First-principles data

InAlP2 (space group P-4m2, No. 115), Ta(i); DFT (r2SCAN); QTAIM charge of the Ta atom with the defect in the +4 charge state: 1.46 e; QTAIM charge of the Ta atom with the defect in the +2 charge state: 1.04 e; QTAIM charge of the Ta atom with the defect in the +1 charge state: 0.82 e; QTAIM charge of the Ta atom with the defect in the 0 charge state: 0.73 e; QTAIM charge of the Ta atom with the defect in the -1 charge state: 0.48 e